We ran HSE06 (relaxed in HSE06) + transition-state theory with r²SCAN prefactors on an O vacancy in amorphous In-Ga-Zn oxide (In:Ga:Zn = 2:1:2) (remark: a learned potential made the glass; not checked against measurements) and found that its inter-sample standard deviation of the diffusivity activation energy, charge state +2, between 100 and 400 °C is 0.11 eV.

We ran HSE06 (relaxed in HSE06) + transition-state theory with r²SCAN prefactors on hydrogen interstitial (H_i) in a-InGaZnO4 quenched at a rate of 270 K/ps (remark: a learned potential made the glass; the activation energy is too high, to judge by measurements) and found that its inter-sample standard deviation of the diffusivity activation energy, charge state +1, between 100 and 400 °C is 0.24 eV.